* hexagonal La2O3 [P-3m1], Hf on La's site next to interstitial H, charge -1, spin 1/2, about Cs symmetry, nucleus: La with 7 O at 2.33 to 2.76 Å, 4.07 Å from the atom with the most spin, mean of 2 alike: HSE06 (remark: hardly checked against measurements for such a metal; a lower, rearranged state exists; the cell is far too small for this state; the orbital term is left out, and may be large; the isotropic part lacks core polarization) isotropic ¹³⁹La hyperfine coupling a 11.9 MHz, axial ¹³⁹La hyperfine coupling b (A∥ = a + 2b) 0.26 MHz